Computed values

Task: estimate the r2SCAN result for Ni2Cu3 (space group P4132) (remark: the magnetic order is undecided).
Answer: net spin moment 0.14 Bohr magnetons per atom

Q: What does r2SCAN give for monoclinic MnFeSi5 (space group Pm, no. 6)?
A: The computed band gap E_g is 0.00 eV.

Task: estimate the r2SCAN result for the (11-22) facet of hexagonal Ti2Fe3Al (space group P63/mmc, no. 194).
Answer: surface energy 2.40 J/m^2

Q: What does r²SCAN+rVV10 give for rhombohedral Hg3BeS4 (space group R-3, no. 148)?
A: The formation energy per atom is -0.37 eV per atom.

Task: estimate the G0W0@r²SCAN result for BF3·HF (space group P-1).
Answer: computed lowest direct G₀W₀ quasiparticle gap including SOC 14.29 eV and computed energy difference between the lowest direct and fundamental quasiparticle gaps (G₀W₀ including spin–orbit coupling) 0.10 eV

Task: estimate the r2SCAN result for trigonal Si4C4HF (space group P3m1, no. 156).
Answer: crystal density 2.85 g/cm³, E_compound − E_competing phases 6 meV atom⁻¹ and E_coh 5.91 eV per atom

Task: estimate the r²SCAN+rVV10 result for monoclinic CuMnOSe (space group P2/c, no. 13).
Answer: net spin moment 0.00 Bohr magnetons per atom

Q: What does HSE06 fit to orders give for tetragonal CrWO4 (space group I41md, no. 109) (transition: Curie)?
A: The Curie-Weiss temperature from HSE06 energy mapping is 100 K.